Computed values

With r2SCAN, we obtain for In<sub>4</sub>Ni<sub>4</sub>Ca<sub>3</sub> (space group I-43m, cubic) (wavelength: 633, thickness: 10) a plasma energy (minimum over polarisation directions) of 2.75 eV, a spectral reflectance at 633 nm of 50 %, a localised surface plasmon Q factor (−ε<sub>1</sub>/ε<sub>2</sub>) for 633 nm light of 0.11, a L* value of 77, a red–green coordinate a* of -4 and a b* of 4. With r2SCAN+rVV10, we obtain for Mg2Ga2N (space group P-3m1) (wavelength: 376, thickness: 10) a plasma energy (minimum over polarisation directions) of 3.07 eV, a spectral reflectance at 376 nm of 64 %, a localised surface plasmon Q factor (−ε<sub>1</sub>/ε<sub>2</sub>) for 376 nm light of 0.04, a L* value of 86, a red–green coordinate a* of -2 and a b* of 0.00.